LaAuAs (P63/mmc), silicon-for-arsenic substitution, 1 out of 8 by HSE -> substitutional energy 0.2 eV
ordered Ca3Ga0.5Al0.5 (I4/mmm) by DFT-LDA (remark: doubtful: it includes the strain energy of another functional's geometry) -> ΔHf -0.2 eV per atom
CsRbV2N4 (F-43m) by rMS-RPBEl -> V/N 18 A^3/atom
MnCoPt2Ni2 (P2/m), (110) surface, 13.7 Å film by GGA-PBEsol -> work function Φ 5.0 eV
InAlPSb (Pmm2), Pb substituting for In (site 3 of 3), 1 in 6 by r²SCAN -> cell parameter a 4.284 Å, lattice constant b 4.258 Å, lattice parameter c 18.20 Å, average bond length at the dopant site (4 nearest neighbors) 2.836 Å, ΔV_atom/V_atom 1.700 %
YSc4AlN6 (Pm), neutral nitrogen vacancy (next to 1 Al and 5 Sc), 24-atom supercell, referenced to the pure elements by vdW-DF3-opt1 (remark: doubtful: it includes the strain energy of another functional's geometry) -> defect formation energy 3.8 eV
TbCoC (P42/mmc) by HSE -> density of states within about 0.4 eV of the Fermi energy 0.312 states/eV per atom, spin polarisation of the electronic states near the Fermi level -38.41 %, largest local spin magnetic moment μ_spin 5.962 μ_B
Na4LiI5 (Immm), neutral I vacancy (site 3 of 3), 50-atom cell by PBEsol+D3 -> computed largest energy gap near the Fermi level 2.716 eV, computed HOMO-LUMO gap 0.345 eV
RhPtNiAl3 (P4mm), neutral Al-on-Pt antisite, 24-atom cell, from the pure elements by GGA-PBEsol -> defect formation energy 2.0 eV
K2CdGeSe4 (I-42m), (100) surface, 11.9 Å film by HSE -> surface energy σ 0.2 J/m^2
PtNi5Al6 (Cmmm), (010) surface, 12.3 Å film by GGA-PBEsol -> surface energy σ 1.8 J/m^2
Ag3SiTe4 (I-42m), (100) face, thickness t = 9.2 Å by r²SCAN (remark: doubtful: the cells may differ in a second way, such as a distortion that only some of them made, so their differences needn't come from the stated change) -> surface energy σ 0.4 J/m^2
InAl2Ga2BP6 (Cm) by HSE -> ΔHf -0.4 eV per atom
Sr2Pb4Te3Se3 (C2/m) by PET-OMat-S (machine-learned potential) -> modulus of rigidity (Hill average) 21.02 GPa, E_Hill 53.45 GPa, highest Γ-point phonon frequency of the simulation cell 148.1 cm^-1, mixing energy relative to SrPb2Te3 and SrPb2Se3 in the Immm structure 14.51 meV/atom, Hill-averaged Poisson ratio 0.272, polycrystalline longitudinal elastic wave velocity vl 3.159 km s⁻¹
Y2Ir3PtSi4 (P-4m2), neutral platinum-on-silicon antisite (site 3 of 3), 30-atom supercell, referenced to the pure elements by HSE (remark: doubtful: it includes the strain energy of another functional's geometry) -> defect formation energy 2.2 eV
Hf2ZrNi3PdAs4 (Cm) by HSE -> Ni–neighbour distance averaged over the 7 closest atoms 2.494 Å, Pd–neighbour distance averaged over the 7 closest atoms 2.605 Å
Mg2Pb2Se3Te (P1), (010) face, thickness t = 10.4 Å by MS1 (remark: doubtful: the cell's symmetry or starting geometry may have kept it from a lower structure) -> CBM depth below vacuum 3.7 eV
CuBiSeTe (R-3m), sheet, 2 layers by HSE06+D3 -> CBM depth below vacuum 4.5 eV
Ga2SiS (I-42d), (110) surface, 7.8 Å film by PBEsol+D3(BJ) (remark: doubtful: it includes the strain energy of another functional's geometry) -> surface energy σ 1.0 J/m^2
TiPt2Zn2 (C2/m), (001) face, thickness t = 13.3 Å by GGA-PBEsol -> work function Φ 4.7 eV
La2Pt5Zn5 (Pmmm), neutral Zn vacancy (next to 4 Pt and 4 Zn), 24-atom cell by AM05 -> density of states within about 0.4 eV of the Fermi energy 0.451 states/eV per atom
Zr2S3 (R-3) by r2SCAN+SOC (remark: doubtful: it includes the strain energy of another functional's geometry) -> ΔHf -1.8 eV per atom
CaMgNi3O8 (Cm) by HSE -> Ca–neighbour distance averaged over the 6 closest atoms 2.270 Å, Mg–neighbour distance averaged over the 6 closest atoms 2.182 Å
V3Ni (Pm-3n), Cd substituting for Ni, 1 in 8 by HISS -> density of states within about 0.4 eV of the Fermi energy 0.706 states/eV per atom
Al7P3As3Sb (Imm2), neutral arsenic vacancy (site 3 of 3), 28-atom supercell, referenced to the pure elements by r2SCAN+rVV10 (remark: doubtful: it includes the strain energy of another functional's geometry) -> defect formation energy 4.4 eV
AlNbO4 (C2/c), (010) surface, 10.1 Å film by LAK (remark: doubtful: it includes the strain energy of another functional's geometry) -> surface energy σ 1.4 J/m^2
PdCu3N (Pm-3m), C substituting for N, 1 in 8 by rev-vdW-DF2 (remark: doubtful: it includes the strain energy of another functional's geometry) -> substitutional energy 0.8 eV
C3N2H4I (C2/m), sheet, 1 layer thick by r2SCAN+D3(BJ) -> computed smallest valence-to-conduction band gap at the same k-point 2.878 eV
CrPdAg2 (P4/mmm) by SevenNet-l3i5 (machine-learned potential) (remark: doubtful: it relaxed to a cell whose proportions differ from the given one's by over 8%) -> elastic stiffness coefficient c44 60.89 GPa, Hill-averaged Poisson ratio 0.334, polycrystalline longitudinal elastic wave velocity vl 4.032 km s⁻¹, polycrystalline shear wave velocity 2.012 km s⁻¹, θD from the mean sound velocity 261.7 K
CaRuB (P4/nmm), (100) face, thickness t = 9.9 Å by DFT-LDA (remark: doubtful: it includes the strain energy of another functional's geometry) -> surface energy σ 1.6 J/m^2
NbS (P3m1) by PBEsol+DMFT -> largest paramagnetic-state d-shell local moment at long times 0.141 μ_B, highest instantaneous on-site magnetic moment of the d electrons 1.718 μ_B
YTi2Rh2 (I4/mmm) by r2SCAN+SOC -> density of states within about 0.2 eV of the Fermi energy 0.970 states/eV per atom